Simulation summary

We ran RPBE on rhombohedral MgZnO₂ (space group #166) and found that its relative total energy (Pmc21 phase taken as zero) is -2.66 meV atom⁻¹. When orthorhombic InAlN₂ (space group #33) is calculated with DFT-PBE, the relative total energy (Pmc21 phase taken as zero) is -22.51 meV atom⁻¹. When tetragonal CdZnSe₂ (space group #115) is calculated with PBE+D3, the relative total energy (Pmc21 phase taken as zero) is 4.17 meV atom⁻¹. We ran DFT-PBE on rhombohedral CdZnO₂ (space group #166) and found that its relative total energy (Pmc21 phase taken as zero) is 94.32 meV atom⁻¹. When CuAu-ordered GaAlN2 (space group P-4m2) is calculated with DFT-r2SCAN, the relative total energy (Pmc21 phase taken as zero) is 13.31 meV atom⁻¹. When tetragonal TiVO₄ (space group #119) (initialized in the F₂₂₂ phase) is calculated with DFT-PBE (remark: doubtful: it includes the strain energy of another functional's geometry), the relative total energy (Pmc21 phase taken as zero) is 35.26 meV atom⁻¹.